Simulation summary

| compound | symmetry | system | theory | remark | Ta 4f BE shift referenced to the tantalum-on-hafnium defect with charge +1 [eV] |
|---|---|---|---|---|---|
| HZO (HfZrO<sub>4</sub>) | Pc | Al–Ta complex (Al<sub>Hf</sub>–Ta<sub>Hf</sub>), polar orthorhombic phase, Hf and Zr in alternate (001) planes, charge 0, atom: Ta with 7 O at 1.93 to 2.25 Å, part of the defect | HSE06 ΔSCF on r2SCAN geometries | such values missed their lab check, which had only other elements; the frozen core may make Ta's shifts 10 to 20% too large | -0.38 |